Calculations on a palladium-on-zirconium substitution in monoclinic ZrO2 (total magnetization (μB): 1 for q = +1, 0 for q = 0) with HISS (remark: the same atoms are lower as another defect; the host itself traps this carrier about as well; this method missed its lab check) yield a transition level above valence band (+1/0) of 1.18 eV and a transition level below conduction band (+1/0) of 4.96 eV.
With optB88-vdW//rev-vdW-DF2, we obtain for CHOH adsorbed on Ru(0001) precovered with 1.9 chd per nm² (1.59 nm² cell, chd: 1,3-cyclohexadiene) (remark: the same calculation in rev-vdW-DF2 missed its lab check on clean surfaces; an adsorbed state may be short-lived; the clean surface's cell may differ in width) a change in adsorption energy from the clean surface (positive if weaker) of 0.08 eV.
Calculations on substitutional antimony next to substitutional platinum in c-Si (ground-state configuration in each charge state) with DFT-r2SCAN (remark: the spin is unsure) yield a relaxation volume (charge -1, Fermi level at the valence band top) of 10.7 Å³, a relaxation volume (charge -1, Fermi level at the conduction band bottom) of 13.5 Å³, a slope of the formation energy with tensile biaxial strain in the (001) plane (charge -1, Fermi level at the valence band top, minimum over orientations) of -202 meV/%, a slope of the formation energy with tensile biaxial strain in the (001) plane (charge -1, Fermi level at the valence band top, maximum over orientations) of -22 meV/%, a slope of the formation energy with tensile strain under uniaxial stress along [110] (charge -1, Fermi level at the valence band top, minimum over orientations) of -110 meV/% and a slope of the formation energy with tensile strain under uniaxial stress along [110] (charge -1, Fermi level at the valence band top, maximum over orientations) of 30 meV/%.
Calculations on a surface Hf atom (bonded to 5 F and 2 O, and to O of the adsorbate; 1.2 Å below the adsorbate-free surface's top heavy atom) beside adsorbed atomic O on fluorinated m-HfO2(-111) at a coverage of 18.3 F atoms nm⁻² (at a coverage of 0.76/nm²) with r2SCAN ΔSCF on r2SCAN+rVV10 geometries (remark: its lab check passed, but had no case like this; the surface is metastable, as it has a lower form; a bond of the surface opens; less sure for a transition metal in a compound) yield a core-level Hf 4f7/2 binding-energy shift (relative to the substrate's own line) of 1.54 eV, an initial-state part of the Hf 4f7/2 shift (relative to the substrate's own line) of 1.00 eV and a final-state (screening) part of the Hf 4f7/2 shift (relative to the substrate's own line) of 0.54 eV.
With DFT-HSE06, we obtain for Ca on Ga's site next to a vacancy of Ga in wurtzite GaN (P63mc) (net spin 0 μB at charge 0 and 1 μB at charge -1) (remark: such values missed their lab check) a relaxation energy (charge 0, from the geometry of charge -1) of 0.98 eV, a Huang Rhys factor (charge 0, from the geometry of charge -1) of 22, an effective phonon energy (charge 0, along the 0/-1 configuration coordinate) of 40 meV, a relaxation energy (charge -1, from the geometry of charge 0) of 1.00 eV, a Huang Rhys factor (charge -1, from the geometry of charge 0) of 24 and an effective phonon energy (charge -1, along the 0/-1 configuration coordinate) of 38 meV.
Calculations on P substituting for Cu at the Σ5 (310)[001] symmetric tilt grain boundary in fcc Cu (one P atom per 0.20 nm² of boundary, pulled along its normal at 0 K with the lateral lattice held, 40-site bicrystal 3.6 Å across at its narrowest with boundaries 12 Å apart) with DFT-PBEsol (remark: not checked against measurements) yield a change in the ideal tensile strength from the clean boundary's of -26.1 %.
With ωB97M-V//ωB97X-D3(BJ), we obtain for the gas-phase oxidative addition Ir(acac)(cod) + CH4 → IrH(acac)(CH3)(cod) (acac: acetylacetonate, cod: 1,5-cyclooctadiene) (remark: this method missed its lab check on transition metals' reaction enthalpies; a species has a lower, rearranged form) a reaction enthalpy at 298 K of 50.4 kJ/mol, a Gibbs energy of reaction at 100 °C and 1 bar of 103.1 kJ/mol, a Gibbs energy of reaction at 200 °C and 1 bar of 117.3 kJ/mol, a Gibbs energy of reaction at 300 °C and 1 bar of 131.2 kJ/mol and a Gibbs energy of reaction at 400 °C and 1 bar of 145.0 kJ/mol.
With PBEsol on r2SCAN geometries, we obtain for Si on Al's site (2.2 Å into the amorphous Al2O3 from the electrode's outer plane; nearest its centre are Si at 0.0 Å, O at 1.7 Å and O at 1.8 Å) in a stack of amorphous Al2O3 between TiN(001) electrodes with 5.2 more O per nm² (remark: atoms' shifts narrowly missed their lab check; one small model of the interface; the stack has a lower, rebuilt form) an initial-state O 1s binding-energy shift caused by the defect (one atom 1.7 Å from the defect's centre) of 0.60 eV, an initial-state O 1s binding-energy shift caused by the defect (mean over 4 atoms 1.8 Å from the defect's centre) of 0.25 eV, an initial-state N 1s binding-energy shift caused by the defect (one atom 2.3 Å from the defect's centre) of 0.06 eV, an initial-state Al 2p binding-energy shift caused by the defect (one atom 2.7 Å from the defect's centre) of 0.26 eV, an initial-state Al 2p binding-energy shift caused by the defect (one atom 2.9 Å from the defect's centre) of 0.15 eV and an initial-state Al 2p binding-energy shift caused by the defect (one atom 3.0 Å from the defect's centre) of 0.22 eV.
Calculations on a magnesium-on-silicon substitution next to carbon on the silicon site in 4H-SiC (P63mc, no. 186) (4H polytype, charge -2, on the Si site with 4 C at 1.88 to 1.89 Å, atom: C with 4 C at 1.59 to 1.71 Å, part of the defect) with DFT-r2SCAN yield a Bader charge of C (ground state) of 0.09 e.
With DFT-HSE06, we obtain for Si on Al's site next to Y on Al's site in alpha-Al2O3 (R-3c) (charge 0, spin 1/2, about C3 symmetry, nucleus: Al with 6 O at 1.79 to 2.00 Å, 3.76 Å from the atom with the most spin, mean of 3 alike) (remark: this charge is never the stable one; the isotropic part lacks core polarization) a principal ²⁷Al hyperfine value (smallest in size) of 8.96 MHz, a principal ²⁷Al hyperfine value (middle in size) of 9.58 MHz and a principal ²⁷Al hyperfine value (largest in size) of 12.0 MHz.
With DFT-r2SCAN, we obtain for an O atom (bonded to 2 In and 2 Zn; 2.73 Å from the defect) at interstitial H (charge -1; as a hydroxyl; nearest metals Zn at 2.4 Å, Zn at 2.5 Å, Zn at 2.5 Å, Zn at 2.5 Å and In at 3.1 Å) in a-In-Zn-O (cation ratio In:Zn = 1:2) (remark: not checked against measurements; a learned potential made the glass; it may ionize in a larger cell; metals trap two of the electrons, and in HSE06 such forms are almost never as stable as charge +1; includes a lasting rearrangement of the glass; without the cell's charged background, about 0.2 eV higher per unit of positive charge; with the core hole its sign may differ) an initial-state O 1s binding-energy shift (relative to its element's mean in the defect-free film) of 0.08 eV and an initial-state O 1s binding-energy shift (relative to the same atom without the defect) of -0.01 eV.
With HSE06 on r2SCAN+rVV10 geometries, we obtain for a freestanding (010)-oriented monoclinic Hf0.5Zr0.5O2 (P21/c) thin film with a thickness of 6 cation layers (Hf and Zr planes interleaved one by one, +3% applied biaxial strain, both faces bare) (remark: this method missed its lab check; the k-mesh can miss a band edge) an ionisation energy (from the bulk band edge, mean of both faces) of 8.89 eV.